Crystal; Space group; System; Method; Remark; Result
Ba2Pb4HfO8; I4/mmm, tetragonal; under 3 GPa; N12-SX; -; theoretical band-gap energy 1.86 eV
Ni3AlS4; I-42m; -; BLYP; doubtful: it includes the strain energy of another functional's geometry; formation enthalpy -0.62 eV/atom
C20H8N2S4; P2_1, monoclinic; under 6 GPa; rVV10; -; "largest S–ligand distance in the first coordination shell 1.743 Å; ΔV/V -17.94 %"
VBr2Cl; Ama2, orthorhombic; -; r2SCAN+rVV10; -; largest atomic spin magnetic moment 1.857 Bohr magnetons